DFT results

Compound & Symmetry & Functional & Electronic density of states near the Fermi level (within about 0.2 eV) [states/eV per atom] \\
\hline
Ag$_3$Cu$_3$Al$_2$ & R-3m, #166 & DFT (r2SCAN) & 0.263 \\